Q: What does r²SCAN+rVV10 give for the (111) surface of In2SnS (I-42d)?
A: The surface energy is 0.59 J/m².

Q: What does DFT-r2SCAN give for Er3Co2Ge4 (C2/m, #12) (remark: 4f moments left out)?
A: The maximum atomic magnetic moment μ_max is 1.13 Bohr magnetons, the μ_0M is 0.00 T, the abs(P(E_F)) is 0.00 % and the ferromagnetic stabilization energy relative to the lowest competing magnetic order is -15 meV per magnetic atom.